Rb$_2$GeF$_2$Cl$_4$ (No. 12) was studied in r2SCAN0, where its computed band gap equals 5.87 eV.